DFT results

crystal; symmetry; functional; index of refraction calculated with HSE06; birefringence at the HSE06 level; observed
SrLu2Al2O7; Ima2; HSE06, on the structure from r²SCAN, of the electrons alone, at long wavelengths; 1.739; 0.010; -
Na₃PO₄; Pnma, orthorhombic; HSE06, on the structure from r²SCAN+rVV10, of the electrons alone, at long wavelengths; 1.452; 0.005; Na3PO4 (P-421c): refractive index = 1.499 (at 589 nm, middle principal value)